Computed values

- In$_{2}$AlGaMg$_{2}$O$_{8}$ [Cm, monoclinic]: r²SCAN onset of strong absorption (10 per μm) 4.326 eV, reflectance at 589 nm 9.722 %, refractive index at 589 nm 1.906, extinction coefficient at 589 nm 0.000, refractive index at 193 nm 2.111, extinction coefficient at 193 nm 0.426
- germanium dioxide (GeO$_{2}$) [Pnma, orthorhombic], (100) face, thickness t = 4.8 Å: HSE ionization energy 8.50 eV
- Ga$_{3}$NAs$_{2}$ [Pmm2, orthorhombic], neutral arsenic vacancy (site 1 of 3), 24-atom simulation cell, with respect to the elemental phases: r²SCAN formation energy 2.59 eV
- Ni$_{5}$Mn(100) surface [Cmmm, orthorhombic], thickness t = 7.0 Å: HSE (remark: doubtful) spin polarisation near the Fermi level -9.11 %
- Cu$_{2}$Co$_{4}$Nb$_{3}$Ta$_{3}$ [I4/mmm, tetragonal]: MACE-MPA-0 (machine-learned potential) formation energy -0.04 eV/atom
- AlGa3Ge4O14 [P1]: SevenNet-l3i5 (machine-learned potential) shear modulus (Hill average) 50.88 GPa, Young's modulus (Hill average) 129.7 GPa, highest zone-centre vibration of the computed cell 907.7 cm⁻¹, energy of mixing from Al2Ge2O7 and Ga2Ge2O7 in the C2/c structure 1.322 meV/atom, Poisson's ratio (Hill average) 0.274, longitudinal speed of sound in a polycrystal 5.982 km/s
- HgCdTeS [Cc, monoclinic]: TASK theoretical band gap 0.92 eV
- GaMnGe [P4/nmm, tetragonal], germanium-site cobalt, sublattice concentration 1/8: GGA-PBEsol density of states within about 0.4 eV of the Fermi level 0.494 states/eV per atom, spin polarisation near the Fermi level -15.27 %, net spin moment of the cell 15.78 μB, largest spin moment on one atom 2.033 μB
- BiY$_{4}$As$_{2}$Se [P2/m, monoclinic], neutral yttrium vacancy (next to 3 As, 2 Bi and 1 Se), 32-atom simulation cell, with respect to the elemental phases: HSE (remark: doubtful: it includes the strain energy of another functional's geometry) formation energy 3.48 eV
- Sn$_{2}$Ge$_{4}$SeTe$_{5}$ [Pm, monoclinic], neutral native tin interstitial, 48 atoms per supercell: HSE theoretical gap between filled and empty levels 0.000 eV
- Ni$_{2}$SrGe [P6$_{3}$/mmc, hexagonal], nickel-site copper, sublattice concentration 1/16: TM density of states within about 0.4 eV of the Fermi level 0.609 states/eV per atom
- Al$_{3}$Ru [P4$_{2}$/mnm, tetragonal]: GGA-PBEsol onset of strong absorption (10 per μm) 1.029 eV, reflectance at 589 nm 44.64 %, refractive index at 193 nm 1.272, extinction coefficient at 193 nm 2.577
- Al$_{3}$In$_{3}$P$_{4}$Sb$_{2}$ [P1, triclinic], neutral native antimony interstitial, 48 atoms per supercell: r²SCAN largest shift of a host atom 1.101 Å
- Ga$_{3}$RhSr(100) surface [I4mm, tetragonal], thickness t = 8.7 Å: GGA-PBEsol work function 3.36 eV
- Al$_{9}$NiMo$_{2}$ [P1, triclinic], neutral antisite molybdenum on the aluminum sublattice (site 5 of 5), 36 atoms per supercell: HSE density of states within about 0.4 eV of the Fermi level 0.331 states/eV per atom
- AlGa$_{2}$B$_{2}$P$_{5}$(010) surface [Cm, monoclinic], thickness t = 7.1 Å: r²SCAN+D4 ionization energy 5.62 eV